DFT results

Cu<sub>4</sub>Co<sub>4</sub>Pt<sub>2</sub>MnNi (I4/mmm, #139)
functional: SOGGA11
volume per atom: 13.0 Å3/atom